O vacancy in BaAu2O4 [I41/a] was studied in DD-RSH-CAM, where its acceptor ionization energy (0/-) equals 2.62 eV, its (0/-) thermodynamic transition level below the conduction band edge equals 1.45 eV, its (-/2-) thermodynamic transition level above the valence band edge equals 3.36 eV and its (-/2-) thermodynamic transition level below the conduction band edge equals 0.71 eV.

Ru on Ti's site in rhombohedral BaTiO3 [R3m] was studied in HSE06, where its acceptor ionization energy (0/-) equals 2.37 eV, its (0/-) thermodynamic transition level below the conduction band edge equals 1.83 eV, its (-/2-) thermodynamic transition level above the valence band edge equals 2.76 eV and its (-/2-) thermodynamic transition level below the conduction band edge equals 1.44 eV.

The K_Ba defect in laurionite-type barium hydroxide iodide was studied in r2SCAN+rVV10 with HSE06 band edges (remark: further charges may be stable), where its acceptor ionization energy (0/-) equals 1.17 eV and its (0/-) thermodynamic transition level below the conduction band edge equals 4.11 eV.

Within r2SCAN with HSE06 band edges, the Zr_Y defect in YMgInS₄ [No. 74] (remark: further charges may be stable) is found to have a (+/0) thermodynamic transition level above the valence band edge of 1.70 eV and a donor ionization energy (+/0) of 0.02 eV.